Relaxed structures from a DFT study of Al(CH3) adsorbed on Al/Rh-terminated RhAl(110) precovered with 4.0 Cl per nm²

They can include metastable forms and reference structures, such as a clean host or a free molecule. Learned potentials proposed many of the starting structures, and made any amorphous part.

A slab (Al33CCl4H3Rh32), relaxed in rev-vdW-DF2 with the first 32 atoms held:
73
Lattice="10.3569 0 0 -3.4523 9.7646 0 0 0 25" pbc="T T F"
Rh 0.863 1.221 6
Al 3.452 1.221 6
Rh 6.042 1.221 6
Al 8.631 1.221 6
Al 0 3.662 6
Rh 2.589 3.662 6
Al 5.178 3.662 6
Rh 7.768 3.662 6
Rh -0.863 6.103 6
Al 1.726 6.103 6
Rh 4.315 6.103 6
Al 6.905 6.103 6
Al -1.726 8.544 6
Rh 0.863 8.544 6
Al 3.452 8.544 6
Rh 6.042 8.544 6
Al 0 0 8.114
Rh 2.589 0 8.114
Al 5.178 0 8.114
Rh 7.768 0 8.114
Rh -0.863 2.441 8.114
Al 1.726 2.441 8.114
Rh 4.315 2.441 8.114
Al 6.905 2.441 8.114
Al -1.726 4.882 8.114
Rh 0.863 4.882 8.114
Al 3.452 4.882 8.114
Rh 6.042 4.882 8.114
Rh -2.589 7.324 8.114
Al 0 7.324 8.114
Rh 2.589 7.324 8.114
Al 5.179 7.324 8.114
Rh 0.853 1.225 10.226
Al 3.445 1.2 10.243
Rh 6.029 1.227 10.185
Rh 2.59 3.645 10.189
Al 0.002 3.661 10.225
Al 5.191 3.679 10.241
Rh 7.757 3.669 10.198
Rh -0.863 6.105 10.184
Rh 4.331 6.103 10.211
Rh 0.867 8.535 10.184
Al 3.452 8.546 10.22
Rh 6.044 8.547 10.221
Al -1.726 8.551 10.22
Al 8.614 1.229 10.267
Al 1.724 6.099 10.268
Al 6.912 6.103 10.264
Rh 4.337 2.491 12.3
Rh 9.456 2.535 12.271
Rh 0.79 4.866 12.272
Al 3.39 4.893 12.316
Rh 6.023 4.875 12.339
Rh -2.502 7.345 12.261
Rh 2.581 7.389 12.264
Rh -0.846 9.715 12.25
Rh 4.221 9.747 12.261
Al 5.11 0.065 12.39
Al 10.257 0.085 12.369
Al 1.828 2.396 12.421
Al 6.914 2.394 12.39
Al 8.576 4.94 12.358
Al 0.07 7.289 12.391
Al 5.258 7.276 12.373
Cl 0.669 3.151 14.311
Cl 4.22 8.091 14.291
Cl -2.585 8.995 14.297
Al 4.598 2.972 14.614
Cl 5.94 4.745 14.979
H 3.318 1.414 16.191
C 3.985 2.278 16.332
H 3.435 3.054 16.888
H 4.837 1.965 16.957

A slab (Al33CCl4H3Rh32), relaxed in rev-vdW-DF2 with the first 32 atoms held:
73
Lattice="10.3569 0 0 -3.4523 9.7646 0 0 0 25" pbc="T T F"
Rh 0.863 1.221 6
Al 3.452 1.221 6
Rh 6.042 1.221 6
Al 8.631 1.221 6
Al 0 3.662 6
Rh 2.589 3.662 6
Al 5.178 3.662 6
Rh 7.768 3.662 6
Rh -0.863 6.103 6
Al 1.726 6.103 6
Rh 4.315 6.103 6
Al 6.905 6.103 6
Al -1.726 8.544 6
Rh 0.863 8.544 6
Al 3.452 8.544 6
Rh 6.042 8.544 6
Al 0 0 8.114
Rh 2.589 0 8.114
Al 5.178 0 8.114
Rh 7.768 0 8.114
Rh -0.863 2.441 8.114
Al 1.726 2.441 8.114
Rh 4.315 2.441 8.114
Al 6.905 2.441 8.114
Al -1.726 4.882 8.114
Rh 0.863 4.882 8.114
Al 3.452 4.882 8.114
Rh 6.042 4.882 8.114
Rh -2.589 7.324 8.114
Al 0 7.324 8.114
Rh 2.589 7.324 8.114
Al 5.179 7.324 8.114
Rh 0.871 1.224 10.189
Al 3.449 1.217 10.219
Rh 6.047 1.233 10.192
Al 8.63 1.223 10.212
Rh 2.595 3.66 10.214
Rh 7.756 3.656 10.199
Rh -0.86 6.102 10.183
Al 1.735 6.099 10.222
Rh 4.314 6.101 10.234
Al 6.902 6.102 10.22
Rh 0.869 8.539 10.172
Rh 6.036 8.537 10.202
Al 0.013 3.655 10.273
Al 5.188 3.67 10.255
Al -1.728 8.531 10.251
Al 3.448 8.552 10.266
Rh 9.505 2.362 12.239
Rh 2.628 0.043 12.275
Rh 7.859 0.029 12.254
Rh 4.272 2.368 12.272
Rh 6.133 4.896 12.268
Rh 0.847 4.966 12.258
Rh -2.563 7.247 12.263
Rh 2.494 7.321 12.263
Al 1.772 9.734 12.345
Al -1.656 4.817 12.35
Al 3.546 4.769 12.417
Al -0.062 7.401 12.406
Al 5.087 7.402 12.404
Al -3.351 9.72 12.359
Al 6.786 2.492 12.499
Al 1.659 2.471 12.589
Cl 7.977 1.649 14.325
Cl 2.502 5.722 14.274
Cl 6.142 6.54 14.291
Al 3.476 1.235 14.411
Cl 1.628 2.398 15.093
H 5.299 0.016 15.762
C 4.404 0.607 16.014
H 4.724 1.459 16.636
H 0.285 9.742 16.625

A slab (Al33CCl4H3Rh32), relaxed in rev-vdW-DF2 with the first 32 atoms held:
73
Lattice="10.3569 0 0 -3.4523 9.7646 0 0 0 25" pbc="T T F"
Rh 0.863 1.221 6
Al 3.452 1.221 6
Rh 6.042 1.221 6
Al 8.631 1.221 6
Al 0 3.662 6
Rh 2.589 3.662 6
Al 5.178 3.662 6
Rh 7.768 3.662 6
Rh -0.863 6.103 6
Al 1.726 6.103 6
Rh 4.315 6.103 6
Al 6.905 6.103 6
Al -1.726 8.544 6
Rh 0.863 8.544 6
Al 3.452 8.544 6
Rh 6.042 8.544 6
Al 0 0 8.114
Rh 2.589 0 8.114
Al 5.178 0 8.114
Rh 7.768 0 8.114
Rh -0.863 2.441 8.114
Al 1.726 2.441 8.114
Rh 4.315 2.441 8.114
Al 6.905 2.441 8.114
Al -1.726 4.882 8.114
Rh 0.863 4.882 8.114
Al 3.452 4.882 8.114
Rh 6.042 4.882 8.114
Rh -2.589 7.324 8.114
Al 0 7.324 8.114
Rh 2.589 7.324 8.114
Al 5.179 7.324 8.114
Rh 0.868 1.212 10.234
Al 3.445 1.224 10.227
Rh 6.039 1.226 10.182
Al 8.635 1.225 10.217
Al -0.02 3.644 10.243
Rh 2.569 3.66 10.196
Rh 7.761 3.674 10.204
Rh -0.859 6.084 10.195
Al 1.735 6.122 10.235
Rh 4.302 6.113 10.193
Al 6.909 6.1 10.22
Rh 0.874 8.538 10.196
Rh 6.052 8.554 10.198
Al 5.167 3.665 10.27
Al -1.718 8.534 10.269
Al 3.452 8.552 10.262
Rh 7.746 0.088 12.257
Rh 4.326 2.364 12.274
Rh 9.417 2.434 12.252
Rh 0.891 4.93 12.289
Rh 5.993 4.97 12.268
Al -0.057 7.328 12.345
Rh 2.586 7.315 12.339
Rh 7.679 7.296 12.261
Al 5.122 7.388 12.326
Rh -0.77 9.758 12.272
Al 1.634 2.53 12.414
Al 6.836 2.512 12.355
Al 3.468 4.836 12.351
Al -3.362 9.696 12.425
Al 1.788 9.735 12.364
Al -1.627 4.83 12.471
Cl 9.325 0.69 14.321
Cl 2.745 1.71 14.305
Cl 7.586 5.692 14.327
Al 1.19 5.317 14.615
Cl 2.466 7.136 14.99
H 0.069 3.613 16.155
C 0.654 4.53 16.318
H 1.537 4.279 16.927
H 0.041 5.239 16.896

A slab (Al33CCl4H3Rh32), relaxed in rev-vdW-DF2 with the first 32 atoms held:
73
Lattice="10.3569 0 0 -3.4523 9.7646 0 0 0 25" pbc="T T F"
Rh 0.863 1.221 6
Al 3.452 1.221 6
Rh 6.042 1.221 6
Al 8.631 1.221 6
Al 0 3.662 6
Rh 2.589 3.662 6
Al 5.178 3.662 6
Rh 7.768 3.662 6
Rh -0.863 6.103 6
Al 1.726 6.103 6
Rh 4.315 6.103 6
Al 6.905 6.103 6
Al -1.726 8.544 6
Rh 0.863 8.544 6
Al 3.452 8.544 6
Rh 6.042 8.544 6
Al 0 0 8.114
Rh 2.589 0 8.114
Al 5.178 0 8.114
Rh 7.768 0 8.114
Rh -0.863 2.441 8.114
Al 1.726 2.441 8.114
Rh 4.315 2.441 8.114
Al 6.905 2.441 8.114
Al -1.726 4.882 8.114
Rh 0.863 4.882 8.114
Al 3.452 4.882 8.114
Rh 6.042 4.882 8.114
Rh -2.589 7.324 8.114
Al 0 7.324 8.114
Rh 2.589 7.324 8.114
Al 5.179 7.324 8.114
Rh 0.86 1.221 10.184
Al 3.466 1.23 10.249
Rh 6.023 1.236 10.205
Al 8.631 1.225 10.249
Al 0.003 3.661 10.245
Rh 2.612 3.657 10.219
Rh 7.774 3.652 10.202
Rh -0.867 6.103 10.173
Al 1.734 6.116 10.213
Rh 4.323 6.102 10.234
Al 6.9 6.103 10.227
Al -1.738 8.53 10.231
Rh 0.854 8.547 10.178
Rh 6.027 8.536 10.193
Al 5.193 3.655 10.278
Al 3.437 8.55 10.253
Rh 7.769 0.025 12.249
Rh 0.833 4.973 12.212
Rh -2.578 7.298 12.236
Rh 2.584 0.025 12.274
Al 1.696 2.442 12.347
Rh 9.476 2.48 12.298
Rh 6.141 4.885 12.276
Rh 2.505 7.326 12.263
Rh 4.302 2.416 12.361
Al 6.905 2.449 12.421
Al 3.533 4.828 12.365
Al -1.676 4.891 12.372
Al -0.063 7.402 12.406
Al 5.1 7.402 12.434
Al -3.439 9.747 12.352
Al 1.717 9.717 12.411
Cl 2.471 5.638 14.255
Cl 5.969 6.418 14.345
Al 2.506 0.695 14.618
Cl 0.608 2.348 14.588
Cl 4.128 2.283 14.921
H -2.177 8.887 16.202
C -1.253 9.481 16.279
H -0.421 8.786 16.471
H 2.111 0.392 17.143

A slab (Al33CCl4H3Rh32), relaxed in rev-vdW-DF2 with the first 32 atoms held:
73
Lattice="10.3569 0 0 -3.4523 9.7646 0 0 0 25" pbc="T T F"
Rh 0.863 1.221 6
Al 3.452 1.221 6
Rh 6.042 1.221 6
Al 8.631 1.221 6
Al 0 3.662 6
Rh 2.589 3.662 6
Al 5.178 3.662 6
Rh 7.768 3.662 6
Rh -0.863 6.103 6
Al 1.726 6.103 6
Rh 4.315 6.103 6
Al 6.905 6.103 6
Al -1.726 8.544 6
Rh 0.863 8.544 6
Al 3.452 8.544 6
Rh 6.042 8.544 6
Al 0 0 8.114
Rh 2.589 0 8.114
Al 5.178 0 8.114
Rh 7.768 0 8.114
Rh -0.863 2.441 8.114
Al 1.726 2.441 8.114
Rh 4.315 2.441 8.114
Al 6.905 2.441 8.114
Al -1.726 4.882 8.114
Rh 0.863 4.882 8.114
Al 3.452 4.882 8.114
Rh 6.042 4.882 8.114
Rh -2.589 7.324 8.114
Al 0 7.324 8.114
Rh 2.589 7.324 8.114
Al 5.179 7.324 8.114
Rh 0.851 1.235 10.187
Al 3.441 1.233 10.246
Rh 6.04 1.22 10.173
Rh 2.577 3.681 10.17
Al 5.17 3.664 10.222
Rh 7.787 3.657 10.221
Rh -0.855 6.106 10.214
Rh 4.316 6.117 10.203
Al -1.724 8.543 10.215
Rh 0.852 8.538 10.208
Al 3.445 8.541 10.223
Rh 6.022 8.537 10.195
Al 8.613 1.226 10.26
Al -0.015 3.658 10.254
Al 1.738 6.115 10.255
Al 6.919 6.1 10.259
Rh 2.475 0.037 12.248
Rh 4.315 2.471 12.239
Rh 5.996 4.858 12.229
Rh -2.616 7.422 12.239
Rh 7.652 0.013 12.255
Al 10.269 0.039 12.302
Rh 9.461 2.456 12.327
Rh 0.832 4.833 12.294
Rh 2.565 7.398 12.258
Al 5.078 0.056 12.35
Al 6.874 2.437 12.418
Al 1.764 2.462 12.398
Al 3.401 4.888 12.431
Al 8.575 4.935 12.537
Al 0.076 7.242 12.472
Al 5.245 7.258 12.461
Cl 4.169 8.138 14.32
Cl -1.042 8.218 14.276
Al 0.246 4.351 14.652
Cl -0.3 2.115 14.816
Cl 8.39 5.022 14.95
H 2.281 4.425 16.196
C 1.286 4.896 16.216
H 1.429 5.988 16.211
H 0.784 4.612 17.153

A slab (Al32Cl4Rh32), relaxed in rev-vdW-DF2 with the first 32 atoms held:
68
Lattice="10.3569 0 0 -3.4523 9.7646 0 0 0 25" pbc="T T F"
Rh 0.863 1.221 6
Al 3.452 1.221 6
Rh 6.042 1.221 6
Al 8.631 1.221 6
Al 0 3.662 6
Rh 2.589 3.662 6
Al 5.178 3.662 6
Rh 7.768 3.662 6
Rh -0.863 6.103 6
Al 1.726 6.103 6
Rh 4.315 6.103 6
Al 6.905 6.103 6
Al -1.726 8.544 6
Rh 0.863 8.544 6
Al 3.452 8.544 6
Rh 6.042 8.544 6
Al 0 0 8.114
Rh 2.589 0 8.114
Al 5.178 0 8.114
Rh 7.768 0 8.114
Rh -0.863 2.441 8.114
Al 1.726 2.441 8.114
Rh 4.315 2.441 8.114
Al 6.905 2.441 8.114
Al -1.726 4.882 8.114
Rh 0.863 4.882 8.114
Al 3.452 4.882 8.114
Rh 6.042 4.882 8.114
Rh -2.589 7.324 8.114
Al 0 7.324 8.114
Rh 2.589 7.324 8.114
Al 5.179 7.324 8.114
Rh 0.872 1.226 10.194
Al 3.455 1.22 10.216
Rh 6.048 1.23 10.199
Al 8.63 1.221 10.212
Rh 2.589 3.66 10.223
Rh 7.76 3.653 10.199
Rh -0.859 6.099 10.182
Al 1.732 6.099 10.221
Rh 4.317 6.103 10.223
Al 6.906 6.101 10.216
Rh 0.867 8.541 10.183
Rh 6.039 8.534 10.195
Al -0.003 3.661 10.265
Al 5.187 3.656 10.262
Al -1.717 8.537 10.263
Al 3.452 8.547 10.265
Rh 2.67 0.006 12.262
Rh 7.866 0.014 12.257
Rh 4.331 2.341 12.261
Rh 9.514 2.344 12.256
Al -1.648 4.815 12.35
Al 3.568 4.801 12.349
Rh 6.142 4.901 12.261
Rh 0.852 4.96 12.268
Rh 7.789 7.246 12.262
Rh 2.512 7.309 12.267
Al -3.363 9.702 12.324
Al 1.816 9.714 12.349
Al 1.635 2.493 12.415
Al -0.06 7.366 12.392
Al 5.1 7.392 12.415
Al 6.823 2.499 12.475
Cl 7.993 1.672 14.32
Cl 2.809 1.787 14.3
Cl 2.494 5.56 14.265
Cl 6.155 6.52 14.301
